DFT results

orthorhombic CaPdAl (space group #57), relaxed using the r2SCAN functional, c the shortest axis and b the longest / r2SCAN + spin-orbit coupling / ρ₀λ product along a (constant mean free path approximation) 44.1 ×10⁻¹⁶ Ω m² / b-axis ρ₀λ figure of merit in the constant-mean-free-path approximation 13.9 ×10⁻¹⁶ Ω m² / product of bulk resistivity and electron mean free path for current along c, with constant mean free path 21.2 ×10⁻¹⁶ Ω m² / ρ×λ figure of merit (constant mean free path, from the isotropic average of the conductivity tensor) 21.1 ×10⁻¹⁶ Ω m²
tetragonal Pd8In2Se (space group #123), crystal structure from r2SCAN / PBEsol / ρ₀λ product along a (constant mean free path approximation) 27.9 ×10⁻¹⁶ Ω m² / product of bulk resistivity and electron mean free path for current along c, with constant mean free path 40.9 ×10⁻¹⁶ Ω m² / ρ×λ figure of merit (constant mean free path, from the isotropic average of the conductivity tensor) 31.2 ×10⁻¹⁶ Ω m²
LaPt (space group Cmcm), r2SCAN structure, axes a < c < b / HSE06 / ρ₀λ product along a (constant mean free path approximation) 12.0 ×10⁻¹⁶ Ω m² / b-axis ρ₀λ figure of merit in the constant-mean-free-path approximation 16.5 ×10⁻¹⁶ Ω m² / product of bulk resistivity and electron mean free path for current along c, with constant mean free path 8.82 ×10⁻¹⁶ Ω m² / ρ×λ figure of merit (constant mean free path, from the isotropic average of the conductivity tensor) 11.7 ×10⁻¹⁶ Ω m²
hexagonal ScOs2 (space group #194), crystal structure from r2SCAN / HSE06 / ρ₀λ product along a (constant mean free path approximation) 19.5 ×10⁻¹⁶ Ω m² / product of bulk resistivity and electron mean free path for current along c, with constant mean free path 6.43 ×10⁻¹⁶ Ω m² / ρ×λ figure of merit (constant mean free path, from the isotropic average of the conductivity tensor) 11.6 ×10⁻¹⁶ Ω m²
orthorhombic IrCuB (space group #43), relaxed using the r2SCAN functional, c the shortest axis and b the longest / PBEsol / ρ₀λ product along a (constant mean free path approximation) 44.7 ×10⁻¹⁶ Ω m² / b-axis ρ₀λ figure of merit in the constant-mean-free-path approximation 36.0 ×10⁻¹⁶ Ω m² / product of bulk resistivity and electron mean free path for current along c, with constant mean free path 30.6 ×10⁻¹⁶ Ω m² / ρ×λ figure of merit (constant mean free path, from the isotropic average of the conductivity tensor) 36.2 ×10⁻¹⁶ Ω m²
tetragonal Hf2Zn (space group #139), crystal structure from r2SCAN / r²SCAN / ρ₀λ product along a (constant mean free path approximation) 10.6 ×10⁻¹⁶ Ω m² / product of bulk resistivity and electron mean free path for current along c, with constant mean free path 20.9 ×10⁻¹⁶ Ω m² / ρ×λ figure of merit (constant mean free path, from the isotropic average of the conductivity tensor) 12.7 ×10⁻¹⁶ Ω m²
orthorhombic SrAg2 (space group #74), r2SCAN-relaxed structure, a < b < c / r²SCAN / ρ₀λ product along a (constant mean free path approximation) 15.7 ×10⁻¹⁶ Ω m² / b-axis ρ₀λ figure of merit in the constant-mean-free-path approximation 23.0 ×10⁻¹⁶ Ω m² / product of bulk resistivity and electron mean free path for current along c, with constant mean free path 18.5 ×10⁻¹⁶ Ω m² / ρ×λ figure of merit (constant mean free path, from the isotropic average of the conductivity tensor) 18.6 ×10⁻¹⁶ Ω m²
Mo2CoB2 (space group Immm) / HSE06 (remark: not checked against measurements; this method has a lower state, which isn't used) / ρ₀λ product along a (constant mean free path approximation) 11.2 ×10⁻¹⁶ Ω m² / b-axis ρ₀λ figure of merit in the constant-mean-free-path approximation 7.47 ×10⁻¹⁶ Ω m² / product of bulk resistivity and electron mean free path for current along c, with constant mean free path 14.8 ×10⁻¹⁶ Ω m² / product of bulk resistivity and electron mean free path, averaged over current directions, with constant mean free path 10.3 ×10⁻¹⁶ Ω m²